First-principles data

Crystal  Symmetry  Theory  Remark  Formation energy referenced to the I4/mmm phases of La2CdO2 and La2NiO2 [meV atom⁻¹]
Cd1 La4 Ni1 O4  Cmmm, orthorhombic  DFT-LDA  doubtful: the cell and its end members may not have kept one structure  26.73